First-principles data

| formula | system | theory | remark | result |
|---|---|---|---|---|
| a-InZnO (In:Zn = 1:1) | Zn atom (bonded to 4 O; 3.68 Å from the defect) at an O vacancy holding one H (charge +1; as H on metal; the missing O was bonded to 1 In and 2 Zn; nearest metals Zn at 1.7 Å, Zn at 1.9 Å, In at 2.2 Å, Zn at 3.3 Å and Zn at 3.5 Å) | LAK on r2SCAN geometries | such values missed their lab check; a learned potential made the glass | quadrupole coupling C_Q of ⁶⁷Zn 25.6 MHz |
| amorphous phase of In-Ga-Zn-O with 10:1:1 cation stoichiometry | Zn atom (bonded to 4 O at 1.91 to 2.05 Å), melt-quench model no. 6, without defects | LAK on r2SCAN geometries | such values missed their lab check; a learned potential made the glass | quadrupole coupling C_Q of ⁶⁷Zn 25.4 MHz |
| amorphous phase of In-Ga-Zn-O with 2:1:2 cation stoichiometry | Zn atom (bonded to 4 O; 3.48 Å from the defect) at an O vacancy with one H 2.9 Å away (charge -1; as H on metal; the missing O was bonded to 2 Ga and 1 Zn; the metals nearest to the vacant site are In at 2.1 Å, In at 2.1 Å, Zn at 2.2 Å, Zn at 3.3 Å and Ga at 3.4 Å) | LAK on r2SCAN geometries | such values missed their lab check; a learned potential made the glass; it may ionize in a larger cell; metals trap two of the electrons, and in HSE06 such forms are almost never as stable as charge +1; includes a lasting rearrangement of the glass | quadrupole coupling C_Q of ⁶⁷Zn 21.2 MHz |
| amorphous phase of In-Ga-Zn-O with 1:1:2 cation stoichiometry | Zn atom (bonded to 4 O; 3.47 Å from the defect) at interstitial H (charge +1; as a hydroxyl; nearest metals Ga at 2.5 Å, In at 2.6 Å, In at 2.7 Å, Ga at 2.9 Å and Zn at 3.0 Å) | DFT (r2SCAN) | such values missed their lab check; a learned potential made the glass | quadrupole coupling C_Q of ⁶⁷Zn -18.8 MHz; field-gradient asymmetry η 0.54 |
| low-density amorphous structure of InGaZnO$_4$ at 4.75 grams per cubic centimetre | Zn atom (bonded to 4 O; 2.66 Å from the defect) at interstitial H (charge -1; as a hydroxyl; nearest metals In at 2.5 Å, Zn at 2.7 Å, Zn at 2.7 Å, In at 3.6 Å and Ga at 3.6 Å) | HSE06 on r2SCAN geometries | such values missed their lab check; a learned potential made the glass; metals trap two of the electrons, and in HSE06 such forms are almost never as stable as charge +1 | quadrupole coupling C_Q of ⁶⁷Zn 12.9 MHz |
| amorphous Ga-Zn oxide (Ga:Zn = 1:2) | Zn atom (with a share of the trapped electrons; neighbours O at 1.96 and 2.01 Å; nearest metal Zn at 2.45 Å; 1.54 Å from the defect) at an O vacancy with one H 3.9 Å away (charge -1; as H on metal; the missing O was bonded to 1 Ga and 3 Zn; the metals nearest to the vacant site are Zn at 1.5 Å, Zn at 1.6 Å, Zn at 1.8 Å, Zn at 2.0 Å and Zn at 3.3 Å) | DFT (r2SCAN) | such values missed their lab check; a learned potential made the glass; metals trap two of the electrons, and in HSE06 such forms are almost never as stable as charge +1 | quadrupole coupling C_Q of ⁶⁷Zn 43.8 MHz; field-gradient asymmetry η 0.28 |
| amorphous phase of In-Ga-Zn-O with 5:1:6 cation stoichiometry | Zn atom (bonded to 5 O at 1.95 to 2.24 Å), melt-quench model no. 5, without defects | r2SCAN with semicore states | such values missed their lab check; a learned potential made the glass; the sign means little, as η is near 1 | quadrupole coupling C_Q of ⁶⁷Zn 25.6 MHz |
| a-InZnO (In:Zn = 1:2) | Zn atom (bonded to 3 O; to 4 O without the defect; 1.71 Å from the defect) at an O vacancy (charge 0; the missing O was bonded to 2 In and 2 Zn; nearest metals Zn at 1.7 Å, In at 2.1 Å, In at 2.1 Å, Zn at 2.7 Å and Zn at 3.3 Å) | LAK on r2SCAN geometries | such values missed their lab check; a learned potential made the glass; it may ionize in a larger cell | quadrupole coupling C_Q of ⁶⁷Zn 19.1 MHz |
| a-InZnO (In:Zn = 1:3) | Zn atom (bonded to 4 O; 2.40 Å from the defect) at interstitial H (charge +1; as a hydroxyl; nearest metals Zn at 2.3 Å, Zn at 2.4 Å, Zn at 2.5 Å, Zn at 2.8 Å and In at 3.3 Å) | HSE06 on r2SCAN geometries | such values missed their lab check; a learned potential made the glass; includes a lasting rearrangement of the glass | quadrupole coupling C_Q of ⁶⁷Zn -21.5 MHz |
| a-InZnO (In:Zn = 1:5) | Zn atom (bonded to 4 O at 1.88 to 2.11 Å), melt-quench model no. 3, without defects | r2SCAN with semicore states | such values missed their lab check; a learned potential made the glass | quadrupole coupling C_Q of ⁶⁷Zn -25.6 MHz |
| amorphous In-Zn oxide (In:Zn = 2:1) | Zn atom (bonded to 4 O; 2.35 Å from the defect) at an O vacancy (charge 0; the missing O was bonded to 1 In and 3 Zn; nearest metals Zn at 1.9 Å, In at 2.2 Å, Zn at 2.3 Å, Zn at 2.3 Å and In at 3.3 Å) | LAK on r2SCAN geometries | such values missed their lab check; a learned potential made the glass; includes a lasting rearrangement of the glass | quadrupole coupling C_Q of ⁶⁷Zn 23.9 MHz |
| a-GaZnO (Ga:Zn = 1:1) | Zn atom (bonded to 4 O; 2.64 Å from the defect) at interstitial H (charge +1; as a hydroxyl; nearest metals Zn at 2.3 Å, Ga at 2.6 Å, Ga at 2.6 Å, Zn at 2.6 Å and Zn at 2.7 Å) | DFT (r2SCAN) | such values missed their lab check; a learned potential made the glass | quadrupole coupling C_Q of ⁶⁷Zn 25.5 MHz; field-gradient asymmetry η 0.54 |
| a-GaZnO (Ga:Zn = 1:5) | Zn atom (bonded to 4 O; 3.96 Å from the defect) at an O vacancy holding one H (charge +1; as H on metal; the missing O was bonded to 1 Ga and 2 Zn; nearest metals Zn at 1.7 Å, Zn at 1.9 Å, Ga at 2.4 Å, Zn at 2.8 Å and Zn at 2.8 Å) | DFT (r2SCAN) | such values missed their lab check; a learned potential made the glass | quadrupole coupling C_Q of ⁶⁷Zn 24.0 MHz; field-gradient asymmetry η 0.51 |
| a-InZnO (In:Zn = 5:1) | Zn atom (bonded to 4 O at 1.89 to 2.02 Å), melt-quench model no. 5, without defects | r2SCAN with semicore states | such values missed their lab check; a learned potential made the glass | quadrupole coupling C_Q of ⁶⁷Zn -23.4 MHz |
| amorphous phase of In-Ga-Zn-O with 1:4:1 cation stoichiometry | Zn atom (bonded to 4 O; 3.86 Å from the defect) at interstitial H (charge -1; as H on metal; nearest metals In at 1.9 Å, Ga at 1.9 Å, Zn at 2.6 Å, Ga at 2.8 Å and Zn at 3.1 Å) | LAK on r2SCAN geometries | such values missed their lab check; a learned potential made the glass; usually not the lowest form at this charge; includes a lasting rearrangement of the glass | quadrupole coupling C_Q of ⁶⁷Zn 15.5 MHz |
| amorphous In-Ga-Zn oxide (In:Ga:Zn = 2:3:1) | Zn atom (bonded to 4 O at 1.85 to 2.11 Å), defect-free, quenched sample 6 | r2SCAN with semicore states | such values missed their lab check; a learned potential made the glass | quadrupole coupling C_Q of ⁶⁷Zn 32.5 MHz |
| amorphous phase of In-Ga-Zn-O with 3:1:2 cation stoichiometry | Zn atom (bonded to 6 O; to 5 O without the defect; 3.75 Å from the defect) at interstitial H (charge -1; as a hydroxyl; nearest metals Ga at 2.3 Å, In at 2.6 Å, In at 2.8 Å, In at 2.8 Å and Ga at 3.0 Å) | DFT (r2SCAN) | such values missed their lab check; a learned potential made the glass; it may ionize in a larger cell; metals trap two of the electrons, and in HSE06 such forms are almost never as stable as charge +1 | quadrupole coupling C_Q of ⁶⁷Zn -24.7 MHz; field-gradient asymmetry η 0.65 |
| amorphous phase of In-Ga-Zn-O with 1:3:6 cation stoichiometry | Zn atom (bonded to 4 O; 2.27 Å from the defect) at interstitial H (charge -1; as a hydroxyl; nearest metals Zn at 2.3 Å, Zn at 2.4 Å, Ga at 2.6 Å, Zn at 2.6 Å and In at 3.0 Å) | DFT (r2SCAN) | such values missed their lab check; a learned potential made the glass; metals trap two of the electrons, and in HSE06 such forms are almost never as stable as charge +1; includes a lasting rearrangement of the glass | quadrupole coupling C_Q of ⁶⁷Zn -27.0 MHz; field-gradient asymmetry η 0.68 |
| amorphous phase of In-Ga-Zn-O with 1:3:2 cation stoichiometry | Zn atom (bonded to 3 O and 1 H; to 4 O without the defect; 1.73 Å from the defect) at an O vacancy holding one H (charge +1; as H on metal; the missing O was bonded to 1 Ga and 3 Zn; nearest metals Zn at 1.9 Å, Zn at 1.9 Å, Ga at 2.4 Å, Zn at 3.0 Å and Ga at 3.4 Å) | HSE06 on r2SCAN geometries | such values missed their lab check; a learned potential made the glass | quadrupole coupling C_Q of ⁶⁷Zn -12.3 MHz |
| amorphous phase of In-Ga-Zn-O with 4:2:3 cation stoichiometry | Zn atom (bonded to 4 O; 3.86 Å from the defect) at interstitial H (charge +1; as a hydroxyl; nearest metals In at 2.6 Å, In at 2.7 Å, In at 2.8 Å, In at 2.9 Å and Ga at 3.1 Å) | LAK on r2SCAN geometries | such values missed their lab check; a learned potential made the glass | quadrupole coupling C_Q of ⁶⁷Zn 9.2 MHz |
| amorphous In-Ga-Zn oxide (In:Ga:Zn = 2:1:3) | Zn atom (bonded to 4 O at 1.90 to 2.02 Å) (the lower in coupling of 2 such), defect-free, quenched sample 3 | r2SCAN with semicore states | such values missed their lab check; a learned potential made the glass | quadrupole coupling C_Q of ⁶⁷Zn -21.4 MHz |
| amorphous In-Ga-Zn oxide (In:Ga:Zn = 5:1:3) | Zn atom (bonded to 4 O; 3.16 Å from the defect) at an O vacancy with one H 3.0 Å away (charge -1; as H on metal; the missing O was bonded to 1 Ga and 2 Zn; the metals nearest to the vacant site are Ga at 1.6 Å, Zn at 1.7 Å, Zn at 2.0 Å, Zn at 3.0 Å and Zn at 3.2 Å) | DFT (r2SCAN) | such values missed their lab check; a learned potential made the glass; it may ionize in a larger cell; metals trap two of the electrons, and in HSE06 such forms are almost never as stable as charge +1 | quadrupole coupling C_Q of ⁶⁷Zn 26.7 MHz; field-gradient asymmetry η 0.46 |
| amorphous Ga-Zn oxide (Ga:Zn = 2:1) | Zn atom (bonded to 4 O; 3.98 Å from the defect) at an O vacancy (charge +2; the missing O was bonded to 3 Ga; nearest metals Ga at 1.9 Å, Ga at 1.9 Å, Ga at 2.1 Å, Ga at 3.2 Å and Zn at 3.5 Å) | LAK on r2SCAN geometries | such values missed their lab check; a learned potential made the glass; includes a lasting rearrangement of the glass | quadrupole coupling C_Q of ⁶⁷Zn -12.5 MHz |
| amorphous phase of In-Ga-Zn-O with 1:2:1 cation stoichiometry | Zn atom (bonded to 4 O at 1.95 to 2.11 Å), melt-quench model no. 6, without defects | LAK on r2SCAN geometries | such values missed their lab check; a learned potential made the glass | quadrupole coupling C_Q of ⁶⁷Zn 26.2 MHz |